* amorphous Ga-Zn oxide (Ga:Zn = 1:1), O atom (of a hydroxyl; neighbours Zn at 2.05 Å (which has 4 O), Ga at 2.08 Å (5 O), Zn at 2.15 Å (4 O); H at 0.978 Å; 0.98 Å from the defect) at interstitial H (charge +1; as a hydroxyl; nearest metals Zn at 2.4 Å, Ga at 2.4 Å, Zn at 2.4 Å, Ga at 2.6 Å and Zn at 3.0 Å), 1 eV broadening, energy scale calibrated to ZnO's measured peak: r2SCAN with half a core hole (remark: such values missed their lab check; a learned potential made the glass) X-ray absorption onset E_onset at the O K edge (0.25 Mb criterion) 534.15 eV, center of mass of the O K-edge XAS spectrum between 528 and 548 eV 539.97 eV, X-ray absorption peak energy E_p (O K edge, 1st of 2 peaks) 539.1 eV, O K-edge photoabsorption peak location (no. 2 of 2) 546.7 eV
* a-InZnO (In:Zn = 1:5), O atom (neighbours Zn at 1.89 Å (which has 4 O), Zn at 1.91 Å (4 O), Zn at 1.93 Å (4 O)), quenched structure 1, no defects, broadening of 1 eV, energy axis shifted so the ZnO peak matches experiment: LAK with a full core hole on r2SCAN geometries (remark: such values missed their lab check; a learned potential made the glass) X-ray absorption onset E_onset at the O K edge (0.25 Mb criterion) 531.51 eV, center of mass of the O K-edge XAS spectrum between 528 and 548 eV 538.48 eV, X-ray absorption peak energy E_p (O K edge, 1st of 3 peaks) 534.0 eV, O K-edge photoabsorption peak location (no. 2 of 3) 536.2 eV, energy of the 3rd of 3 peaks in the O K-edge XAS spectrum 542.0 eV
* amorphous In-Ga-Zn oxide (In:Ga:Zn = 5:1:6), mean spectrum of 56 random O atoms, defect-free, 1 eV broadening, energy scale calibrated to ZnO's measured peak: LAK with a full core hole on r2SCAN geometries (remark: such values missed their lab check; a learned potential made the glass) X-ray absorption onset E_onset at the O K edge (0.25 Mb criterion) 531.60 eV, center of mass of the O K-edge XAS spectrum between 528 and 548 eV 538.37 eV, energy of the absorption maximum in the single-peaked O K-edge spectrum 533.9 eV
* amorphous InGaZnO₄ quenched at 270 K/ps, O atom (neighbours Ga at 1.83 Å (which has 4 O), Ga at 1.93 Å (5 O), Ga at 2.08 Å (5 O)), quenched structure 5, no defects, broadening of 1 eV, energy axis shifted so the ZnO peak matches experiment: r2SCAN with half a core hole (remark: such values missed their lab check; a learned potential made the glass) X-ray absorption onset E_onset at the O K edge (0.25 Mb criterion) 532.41 eV, center of mass of the O K-edge XAS spectrum between 528 and 548 eV 539.11 eV, X-ray absorption peak energy E_p (O K edge, 1st of 4 peaks) 534.1 eV, O K-edge photoabsorption peak location (no. 2 of 4) 536.1 eV, energy of the 3rd of 4 peaks in the O K-edge XAS spectrum 539.6 eV, O K-edge XANES peak energy (peak 4 of 4) 540.9 eV
* amorphous In-Ga-Zn oxide (In:Ga:Zn = 1:4:1), O atom (neighbours Ga at 1.91 Å (which has 5 O), Zn at 2.03 Å (5 O), Zn at 2.06 Å (4 O), In at 2.11 Å (6 O)), defect-free, quenched sample 7, 1 eV broadening, energy scale calibrated to ZnO's measured peak: r2SCAN with a full core hole (remark: such values missed their lab check; a learned potential made the glass) X-ray absorption onset E_onset at the O K edge (0.25 Mb criterion) 532.29 eV, center of mass of the O K-edge XAS spectrum between 528 and 548 eV 538.68 eV, energy of the absorption maximum in the single-peaked O K-edge spectrum 537.1 eV
* a-InZnO (In:Zn = 5:1), O atom (neighbours In at 2.14 Å (which has 6 O), In at 2.16 Å (5 O), In at 2.16 Å (6 O), In at 2.32 Å (6 O)), quenched structure 1, no defects, broadening of 1 eV, energy axis shifted so the ZnO peak matches experiment: r2SCAN with half a core hole (remark: such values missed their lab check; a learned potential made the glass) X-ray absorption onset E_onset at the O K edge (0.25 Mb criterion) 531.32 eV, center of mass of the O K-edge XAS spectrum between 528 and 548 eV 538.39 eV, X-ray absorption peak energy E_p (O K edge, 1st of 3 peaks) 533.3 eV, O K-edge photoabsorption peak location (no. 2 of 3) 536.6 eV, energy of the 3rd of 3 peaks in the O K-edge XAS spectrum 540.2 eV
* amorphous Ga-Zn oxide (Ga:Zn = 2:1), O atom (neighbours Ga at 1.82 Å (which has 4 O), Ga at 1.83 Å (4 O), Zn at 2.02 Å (4 O); 2.28 Å from the defect) at an O vacancy (charge +2; the missing O was bonded to 3 Ga; nearest metals Ga at 2.3 Å, Ga at 2.4 Å, Ga at 2.7 Å, Zn at 2.9 Å and Ga at 3.1 Å), 1 eV broadening, energy scale calibrated to ZnO's measured peak: r2SCAN with a full core hole (remark: such values missed their lab check; a learned potential made the glass; includes a lasting rearrangement of the glass) X-ray absorption onset E_onset at the O K edge (0.25 Mb criterion) 532.76 eV, center of mass of the O K-edge XAS spectrum between 528 and 548 eV 538.82 eV, X-ray absorption peak energy E_p (O K edge, 1st of 4 peaks) 535.5 eV, O K-edge photoabsorption peak location (no. 2 of 4) 538.6 eV, energy of the 3rd of 4 peaks in the O K-edge XAS spectrum 541.7 eV, O K-edge XANES peak energy (peak 4 of 4) 546.6 eV
* amorphous mixed oxide of indium, gallium and zinc in the atomic proportions 2:1:3, O atom (neighbours Ga at 1.91 Å (which has 4 O), In at 2.16 Å (6 O), In at 2.19 Å (6 O), In at 2.30 Å (6 O)), quenched structure 6, no defects, broadening of 1 eV, energy axis shifted so the ZnO peak matches experiment: r2SCAN with half a core hole (remark: such values missed their lab check; a learned potential made the glass) X-ray absorption onset E_onset at the O K edge (0.25 Mb criterion) 531.70 eV, center of mass of the O K-edge XAS spectrum between 528 and 548 eV 538.80 eV, X-ray absorption peak energy E_p (O K edge, 1st of 2 peaks) 533.5 eV, O K-edge photoabsorption peak location (no. 2 of 2) 538.4 eV
* amorphous In-Ga-Zn oxide (In:Ga:Zn = 2:3:1), O atom (neighbours Ga at 1.86 Å (which has 4 O), In at 2.04 Å (5 O), In at 2.31 Å (5 O); 1.98 Å from the defect) at an O vacancy (charge +2; the missing O was bonded to 1 In and 2 Ga; nearest metals Ga at 2.2 Å, In at 2.2 Å, Ga at 2.8 Å, Zn at 3.0 Å and In at 3.1 Å), 1 eV broadening, energy scale calibrated to ZnO's measured peak: r2SCAN with a full core hole (remark: such values missed their lab check; a learned potential made the glass) X-ray absorption onset E_onset at the O K edge (0.25 Mb criterion) 531.44 eV, center of mass of the O K-edge XAS spectrum between 528 and 548 eV 538.51 eV, X-ray absorption peak energy E_p (O K edge, 1st of 5 peaks) 532.7 eV, O K-edge photoabsorption peak location (no. 2 of 5) 535.8 eV, energy of the 3rd of 5 peaks in the O K-edge XAS spectrum 539.2 eV, O K-edge XANES peak energy (peak 4 of 5) 541.5 eV
* a-GaZnO (Ga:Zn = 1:5), O atom (of a hydroxyl; neighbours Zn at 1.92 Å (which has 4 O), Zn at 2.07 Å (4 O), Zn at 2.09 Å (4 O); H at 0.997 Å; 1.0 Å from the defect) at interstitial H (charge +1; as a hydroxyl; nearest metals Zn at 2.3 Å, Zn at 2.4 Å, Zn at 2.5 Å, Zn at 2.7 Å and Zn at 3.0 Å), broadening = 1 eV, energy calibrated to expt. ZnO peak: LAK with a full core hole on r2SCAN geometries (remark: such values missed their lab check; a learned potential made the glass) X-ray absorption onset E_onset at the O K edge (0.25 Mb criterion) 533.86 eV, center of mass of the O K-edge XAS spectrum between 528 and 548 eV 539.64 eV, X-ray absorption peak energy E_p (O K edge, 1st of 2 peaks) 538.4 eV, O K-edge photoabsorption peak location (no. 2 of 2) 545.9 eV
* amorphous Ga-Zn oxide (Ga:Zn = 5:1), O atom (of a hydroxyl; neighbours Ga at 1.92 Å (which has 5 O), Ga at 1.95 Å (4 O); H at 0.989 Å; 0.99 Å from the defect) at interstitial H (charge +1; as a hydroxyl; nearest metals Ga at 2.4 Å, Ga at 2.4 Å, Ga at 2.4 Å, Ga at 2.5 Å and Ga at 2.9 Å), 1 eV broadening, energy scale calibrated to ZnO's measured peak: LAK with a full core hole on r2SCAN geometries (remark: such values missed their lab check; a learned potential made the glass) X-ray absorption onset E_onset at the O K edge (0.25 Mb criterion) 534.51 eV, center of mass of the O K-edge XAS spectrum between 528 and 548 eV 539.66 eV, energy of the absorption maximum in the single-peaked O K-edge spectrum 538.5 eV
* a-InGaO (In:Ga = 1:5), O atom (neighbours Ga at 1.98 Å (which has 6 O), In at 2.11 Å (5 O), In at 2.12 Å (5 O)), quenched structure 7, no defects, broadening of 1 eV, energy axis shifted so the ZnO peak matches experiment: r2SCAN with a full core hole (remark: such values missed their lab check; a learned potential made the glass) X-ray absorption onset E_onset at the O K edge (0.25 Mb criterion) 531.44 eV, center of mass of the O K-edge XAS spectrum between 528 and 548 eV 538.40 eV, X-ray absorption peak energy E_p (O K edge, 1st of 4 peaks) 532.6 eV, O K-edge photoabsorption peak location (no. 2 of 4) 536.0 eV, energy of the 3rd of 4 peaks in the O K-edge XAS spectrum 540.7 eV, O K-edge XANES peak energy (peak 4 of 4) 543.9 eV
* a-InGaO (In:Ga = 2:1), O atom (neighbours Ga at 2.00 Å (which has 6 O), In at 2.09 Å (6 O), In at 2.14 Å (6 O), In at 2.24 Å (6 O)), quenched structure 3, no defects, broadening of 1 eV, energy axis shifted so the ZnO peak matches experiment: r2SCAN with half a core hole (remark: such values missed their lab check; a learned potential made the glass) X-ray absorption onset E_onset at the O K edge (0.25 Mb criterion) 531.98 eV, center of mass of the O K-edge XAS spectrum between 528 and 548 eV 539.04 eV, X-ray absorption peak energy E_p (O K edge, 1st of 2 peaks) 533.8 eV, O K-edge photoabsorption peak location (no. 2 of 2) 540.8 eV
* amorphous In-Ga-Zn oxide (In:Ga:Zn = 2:2:1), O atom (of a hydroxyl; neighbours In at 2.09 Å (which has 5 O), In at 2.28 Å (6 O); H at 0.977 Å; 0.98 Å from the defect) at interstitial H (charge +1; as a hydroxyl; nearest metals In at 2.4 Å, In at 2.6 Å, Ga at 2.7 Å, In at 3.1 Å and In at 3.3 Å), 1 eV broadening, energy scale calibrated to ZnO's measured peak: r2SCAN with a full core hole (remark: such values missed their lab check; a learned potential made the glass; includes a lasting rearrangement of the glass) X-ray absorption onset E_onset at the O K edge (0.25 Mb criterion) 532.53 eV, center of mass of the O K-edge XAS spectrum between 528 and 548 eV 539.37 eV, X-ray absorption peak energy E_p (O K edge, 1st of 3 peaks) 534.9 eV, O K-edge photoabsorption peak location (no. 2 of 3) 538.4 eV, energy of the 3rd of 3 peaks in the O K-edge XAS spectrum 547.0 eV
* a-InZnO (In:Zn = 2:1), O atom (neighbours In at 2.17 Å (which has 5 O), In at 2.18 Å (6 O), In at 2.20 Å (6 O), In at 2.26 Å (6 O)), quenched structure 4, no defects, broadening of 1 eV, energy axis shifted so the ZnO peak matches experiment: r2SCAN with half a core hole (remark: such values missed their lab check; a learned potential made the glass) X-ray absorption onset E_onset at the O K edge (0.25 Mb criterion) 531.44 eV, center of mass of the O K-edge XAS spectrum between 528 and 548 eV 538.37 eV, X-ray absorption peak energy E_p (O K edge, 1st of 3 peaks) 533.7 eV, O K-edge photoabsorption peak location (no. 2 of 3) 539.3 eV, energy of the 3rd of 3 peaks in the O K-edge XAS spectrum 546.4 eV
* a-InZnO (In:Zn = 1:1), O atom (neighbours Zn at 1.86 Å (which has 4 O), Zn at 2.00 Å (4 O), Zn at 2.02 Å (5 O), In at 2.09 Å (5 O)), quenched structure 6, no defects, broadening of 1 eV, energy axis shifted so the ZnO peak matches experiment: LAK with a full core hole on r2SCAN geometries (remark: such values missed their lab check; a learned potential made the glass) X-ray absorption onset E_onset at the O K edge (0.25 Mb criterion) 531.48 eV, center of mass of the O K-edge XAS spectrum between 528 and 548 eV 538.79 eV, X-ray absorption peak energy E_p (O K edge, 1st of 2 peaks) 535.5 eV, O K-edge photoabsorption peak location (no. 2 of 2) 540.0 eV
* amorphous mixed oxide of indium, gallium and zinc in the atomic proportions 1:2:1, mean spectrum of 8 random O atoms, quenched structure 5, no defects, broadening of 1 eV, energy axis shifted so the ZnO peak matches experiment: LAK with a full core hole on r2SCAN geometries (remark: such values missed their lab check; a learned potential made the glass) X-ray absorption onset E_onset at the O K edge (0.25 Mb criterion) 532.24 eV, center of mass of the O K-edge XAS spectrum between 528 and 548 eV 538.69 eV, energy of the absorption maximum in the single-peaked O K-edge spectrum 534.5 eV